DFT results

Q: What does r²SCAN give for trigonal Na4O12Ti4Zr (space group P-3)?
A: The density is 3.87 g/cm³, the energy above competing phases is 14 meV/atom and the cohesive energy is 6.01 eV/atom.

Task: estimate the r²SCAN+rVV10 result for monoclinic Cd3I3Sb (space group Pm).
Answer: density-of-states mass of the electrons 0.19 mₑ, electron mass in the lightest direction 0.17 mₑ, electron mass in the heaviest direction 0.24 mₑ, electrons' distance to the next band at their edge 0.58 eV, density-of-states mass of the holes 0.76 mₑ and hole mass in the lightest direction 0.13 mₑ

Q: What does r²SCAN give for cubic PdSSe (space group P213)?
A: The volume is 18.8 Å³/atom.

Task: estimate the r²SCAN+rVV10 result for cubic Br6Rb2S (space group Fm-3m).
Answer: theoretical Kane energy of the transition across the least direct gap 2.04 eV and theoretical height of the onset of absorption above the band gap 0.39 eV